According to r²SCAN, Y7Ir2S2 (Imm2) has an Im ε_inter at ħω = 0.5 eV of 45, an Im ε_inter at ħω = 0.75 eV of 37, an Im ε_inter at ħω = 1 eV of 35, an Im ε_inter at ħω = 1.25 eV of 24, an Im ε_inter at ħω = 1.5 eV of 19 and an Im ε_inter at ħω = 2 eV of 12.